DFT results

We ran WC on tetragonal Sn<sub>2</sub>GaAgBa [I4mm, #107] and found that its formation energy per atom is -0.51 eV atom⁻¹.
We ran optB88-vdW on orthorhombic ZrLaC [Pmmn, #59] and found that its formation energy per atom is -0.49 eV atom⁻¹.
When VNbC2 [R-3m] is calculated with DFT (r2SCAN), the formation energy per atom is -0.60 eV atom⁻¹.
We ran OFR2 on rhombohedral Ga<sub>2</sub>CaP<sub>2</sub>O<sub>7</sub> [R32, #155] (same cell size and shape as CaGa<sub>2</sub>As<sub>2</sub>O<sub>7</sub>) and found that its calculated lowest direct bandgap is 3.330 eV.
When L11 CuPt [R-3m, #166] is calculated with WC, the average DOS within approximately ±0.2 eV of the Fermi level is 0.427 states/eV per atom, the average band velocity magnitude at E<sub>F</sub> is 7.369 10⁵ m/s, the direction-averaged Drude plasma frequency is 6.977 eV, the ab-plane unscreened plasma frequency is 7.826 eV, the unscreened plasma frequency along c is 4.853 eV and the product of resistivity and electron mean free path, averaged over directions is 8.349 10⁻¹⁶ Ω m².
When FeNi4 [Immm] (+3% biaxial strain in the (100) plane) is calculated with PET-OMat-S (machine-learned potential), the atomic volume is 11.4 Å³/atom.
When rhombohedral Mo<sub>2</sub>TaN<sub>3</sub> [R32, #155] is calculated with DFT-PBEsol, the average DOS within approximately ±0.4 eV of the Fermi level is 0.492 states/eV per atom, the Voigt–Reuss–Hill shear modulus is 201.2 GPa, the modulus of elasticity (Hill average) is 511.1 GPa, the frequency of the highest optical mode at Γ in the computed cell is 560.7 cm-1, the excess enthalpy over a mechanical mixture of P-6m2 MoN and P-6m2 TaN is -1.540 meV/atom and the ν<sub>H</sub> is 0.270.
We ran MACE-MPA-0 (machine-learned potential) on monoclinic NbTi<sub>3</sub>Si<sub>8</sub> [Cm, #8] and found that its S-wave velocity of the polycrystalline material is 4.677 km s⁻¹ and its θ<sub>D</sub> from elastic constants is 633.4 K.
When triclinic PtS<sub>2</sub>Cl<sub>6</sub> [P-1, #2] (external pressure of 2 GPa) is calculated with r2SCAN+D3(BJ), the atomic volume is 22.7 Å³/atom.
We ran rVV10 on monoclinic Al<sub>2</sub>Ga<sub>2</sub>Te<sub>3</sub>Se<sub>3</sub> [Cm, #8] (same cell size and shape as Ga<sub>2</sub>Al<sub>2</sub>Te<sub>3</sub>S<sub>3</sub>) and found that its minimum optical phonon frequency ω<sub>min</sub> at the Γ point (imaginary modes negative) is 37.36 cm-1.
We ran PET-MAD-S 1.6 (machine-learned potential) on hexagonal Zn<sub>3</sub>Rh<sub>2</sub>La [P6/mmm, #191] (uniaxial strain ∥ [1-100]: +1%) (remark: without LO-TO splitting) and found that its highest Γ-point phonon frequency is 237 cm-1.
We ran LAK on cubic MnSTe [F-43m, #216] (same cell size and shape as ReSTe) and found that its calculated VBM–CBM gap is 0.00 eV.